Computed values

HSE06 predicts that Al<sub>2</sub>LiNaTe<sub>4</sub> (I-4) has a computed bandgap energy of 3.3 eV. G0W0 with spin-orbit coupling gives monoclinic ScSr<sub>2</sub>SbO<sub>6</sub> a computed bandgap energy of 6.6 eV. HSE06 predicts that Ti<sub>2</sub>MgBaO<sub>6</sub> (R3) has a computed bandgap energy of 4.7 eV. r2SCAN predicts that Fe<sub>12</sub>Th (P6/mmm) has a computed bandgap energy of 0.0 eV. HSEsol gives K2Hg3Te4 (C222) a computed bandgap energy of 0.9 eV. HSE06 predicts that CdMgSiS<sub>4</sub> (I-4) has a computed bandgap energy of 3.6 eV. r2SCAN predicts that CaSO<sub>4</sub> (P3<sub>1</sub>21) (no spin) has a computed bandgap energy of 6.3 eV. Experiment gives Sb2S3 (antimonite, Pnma) a band gap of 1.7 eV. HSE06 gives Sb2S3 (I-43d) a computed bandgap energy of 2.6 eV. r²SCAN+rVV10 gives MoMnCoO<sub>6</sub> (P4<sub>2</sub>nm) a computed bandgap energy of 0.7 eV. PBE predicts that Ta<sub>2</sub>YSi<sub>2</sub> (P4/mbm) has a computed bandgap energy of 0.0 eV. HSE06 gives In<sub>2</sub>AgKTe<sub>4</sub> (I-4) a computed bandgap energy of 0.8 eV. r²SCAN+rVV10 gives K2Tl2Al3F13 (P21/m) a computed bandgap energy of 4.6 eV. DD-RSH-CAM with spin-orbit coupling predicts that HfInSe<sub>3</sub> (P-3m1) has a computed bandgap energy of 1.4 eV. As measured, HgSe (F-43m) has a band gap of 0.0 eV (zero-gap material). HSE06 predicts that HgSe (I4/m) has a computed bandgap energy of 1.7 eV. r2SCAN gives Lu2NbO5(OH) (Pc) a computed bandgap energy of 3.7 eV. r2SCAN gives Au<sub>4</sub>BaRb<sub>2</sub>Te<sub>4</sub> (Pmm2) a computed bandgap energy of 1.2 eV. HSE06 gives Lu<sub>2</sub>Ba<sub>2</sub>S<sub>5</sub> (Cmcm) a computed bandgap energy of 2.3 eV. HSE06 predicts that RbCdIn2P3 (P3m1) has a computed bandgap energy of 1.1 eV. HSE06+D3 predicts that Hg<sub>3</sub>S<sub>2</sub> (C2/m) has a computed bandgap energy of 0.9 eV. r²SCAN+rVV10 predicts that AlRb<sub>3</sub>Sb<sub>2</sub> (Ibam) has a computed bandgap energy of 0.9 eV. an optimally tuned hybrid with spin-orbit coupling gives stillwellite-type BaBPO<sub>5</sub> a computed bandgap energy of 9.4 eV. In experiments on TiYO3 (Pnma), the band gap is 1.0 eV (perovskite, Mott insulator). HSE06+D3 gives perovskite TiYO<sub>3</sub> a computed bandgap energy of 2.0 eV. r2SCAN gives Pb2GaSbO6 (Fm-3m) a computed bandgap energy of 1.6 eV. PBE gives Ta5IrSi2 (I4/mcm) (no spin) a computed bandgap energy of 0.0 eV. HSE06 gives Tl4WO5 (Pc) a computed bandgap energy of 2.8 eV. Experiment gives CuBaTeF (P4/nmm) a band gap of 2.3 eV (298 K, bulk sample). HSE06 gives CuBaTeF (P4/nmm) a computed bandgap energy of 2.0 eV. HSE06 predicts that Na<sub>4</sub>TeO<sub>5</sub> (P-1) has a computed bandgap energy of 4.0 eV. HSE06 gives MgAs<sub>2</sub>Br<sub>2</sub> (P-3m1) a computed bandgap energy of 2.0 eV. DD-r²SCANH with spin-orbit coupling predicts that Na3BiSnO5 (C2/m) has a computed bandgap energy of 4.5 eV. In experiments on TiS3 (P21/m), the band gap is 1.3 eV. HSE06 gives TiS<sub>3</sub> (P2<sub>1</sub>/m) a computed bandgap energy of 1.1 eV. Measurements on HgI2 (red tetragonal, P42/nmc) find a band gap of 2.1 eV (300 K). HSE06 predicts that HgI<sub>2</sub> (Pa-3) has a computed bandgap energy of 2.8 eV. PBE predicts that Al<sub>2</sub>NiMg (Cmcm) has a computed bandgap energy of 0.0 eV.